DFT results

| crystal | space group | system | method | remark | result |
|---|---|---|---|---|---|
| a bilayer of boron phosphide on MoSSe (S-Mo-Se from the bottom) in AbA Ac stacking | - | sites lettered from the bottom, anions in capitals, strained to a common lattice | HSE06-D3(BJ) on r2SCAN+rVV10 geometries | not checked against measurements | electrostatic potential step (vacuum above minus below) 861.8 mV |
| CH3C(CH)CH3 adsorbed on Si-terminated Mo5Si3(110) | - | - | rev-vdW-DF2 | - | net Bader charge on the adsorbate -1.53 e; work function change on adsorption (one adsorbate per 1.01 nm²) -0.36 eV; highest harmonic wavenumber of the adsorbate 2993 cm-1 |
| antiferrodistortive TiSrO3 | - | Co-on-Ti substitution, spin state with total moment 2 μB for defect charge +1 and 1 μB for defect charge 0 | DD-r2SCAN | the same atoms are lower as another defect; the spin is unsure; depends on the cell's size; may include a distortion of the host itself; such values missed their lab check | emission width at 0 K (electron capture at charge +1) 0.53 eV |
| interstitial H in amorphous SnO2 | - | charge -1, with H bonded to Sn at 1.70 Å, and 2.11 Å from the nearest O | DFT (r2SCAN) | a learned potential made the glass; this method's wavenumbers just missed their lab check | highest harmonic wavenumber of H 1924 cm-1; Bader charge of H -0.30 e |
| amorphous In-Ga-Zn oxide (In:Ga:Zn = 3:1:1) | - | O atom (neighbours Zn at 1.84 Å (which has 4 O), Ga at 1.87 Å (4 O), In at 2.16 Å (6 O); 2.16 Å from the defect) at an O vacancy (charge +2; the missing O was bonded to 1 In, 1 Ga and 1 Zn; nearest metals In at 2.1 Å, Ga at 2.1 Å, Zn at 2.4 Å, In at 3.2 Å and Ga at 3.3 Å) | LAK with a full core hole on r2SCAN geometries | such values missed their lab check; a learned potential made the glass | shift of the onset of the O K-edge absorption (relative to the same atom without the defect) -0.19 eV; shift of the centroid of the O K-edge absorption (relative to the same atom without the defect) 0.10 eV |
| (0001)-oriented wurtzite-phase ZnO, surface-hydroxylated to 5.6 bridging OH groups/nm² | - | Hf atom (bonded to 4 Cl, and to O of the surface) of intact adsorbed HfCl4, at a coverage of 0.92/nm² | r2SCAN ΔSCF on r2SCAN+rVV10 geometries | not checked against measurements; the slab has an unscreened polarization field; a bond of the surface opens; less sure, as electrons probably drifted into a level that the hole pulls down; less sure for a transition metal in a compound | core-level Hf 4f7/2 binding-energy shift (relative to Hf bonded to 4 Cl in gaseous HfCl4) -4.07 eV; final-state (screening) part of the Hf 4f7/2 shift (relative to Hf bonded to 4 Cl in gaseous HfCl4) -1.19 eV |
| Ti(N(CH3)2)3Cp adsorbed on Si-terminated C54-TiSi2(111) precovered with 4.4 I per nm² | - | slab cell with a surface area of 1.82 nm² | rev-vdW-DF2 | - | net Bader charge on the adsorbate 0.01 e; work function change on adsorption -0.28 eV; highest harmonic wavenumber of the adsorbate 3150 cm-1 |
| sandwich of non-crystalline HfO2 between TaN(001) slabs (oxygen content raised by 4.8 atoms per nm²) | - | N atom (bonded to 5 Ta at 2.02 to 2.32 Å; 2.3 Å from the defect's centre; 1.4 Å into the electrode from the electrode's outer plane) at interstitial O (3.2 Å into the electrode from the electrode's outer plane) in a stack | PBEsol ΔSCF on r2SCAN geometries | atoms' shifts narrowly missed their lab check; one small model of the interface; the stack has a lower, rebuilt form; includes a wider rearrangement of the stack | core-level N 1s binding-energy shift (relative to the same atom without the defect) -1.05 eV; initial-state part of the N 1s shift (relative to the same atom without the defect) -1.11 eV; final-state (screening) part of the N 1s shift (relative to the same atom without the defect) 0.06 eV |
| amorphous oxide of In and Ga in the atomic ratio 2:1 | - | In atom (bonded to 6 O; 2.62 Å from the defect) at interstitial H (charge +1; as a hydroxyl; nearest metals Ga at 2.4 Å, In at 2.6 Å, Ga at 2.8 Å, Ga at 2.9 Å and In at 3.0 Å) | LAK on r2SCAN geometries | such values missed their lab check, which had only other elements; a learned potential made the glass | quadrupole coupling C_Q of ¹¹⁵In -106 MHz |
| wurtzite AlN | P6_3mc | Y-B pair (Y_Al–B_Al), q = -1, S = 1/2, approximate Cs symmetry | DD-PBE0 on HSE06 geometries | - | net spin on all the Al atoms 0.28 electrons; net spin on all the B atoms 0.43 electrons; net spin on all the N atoms 0.27 electrons; net spin on all the Y atoms 0.02 electrons |
| P impurity at the fcc Rh Σ9 (114)[1-10] symmetric tilt GB | - | substituted for Rh, areal solute concentration 3.26 atoms/nm² | LAK + Landauer transport | the same calculation in r2SCAN missed its lab check on pure metals' clean boundaries; the solute changed the boundary's structure; may not be converged | specific resistance added to the clean boundary's 0.148 fΩ m²; specific resistance 0.547 fΩ m²; mean electron reflection probability 56.7 %; Landauer conductance per area 1.036 ×10¹⁵ S/m² |
| Cl on O's site in amorphous Ga-Zn oxide (Ga:Zn = 5:1) | - | at an O site originally bonded to Ga at 1.81 Å, Ga at 1.92 Å, Zn at 2.02 Å | DD-PBE0 | a learned potential made the glass; not checked against measurements; one site in one model; the ion has left its site, so it's more like an interstitial near a neutral vacancy; includes a lasting rearrangement of the glass | transition level below conduction band (+1/-1) 0.26 eV |